Simulation summary

SiC (P3m1, trigonal) by PBE -> ΔE relative to P63mc 0.99 meV per atom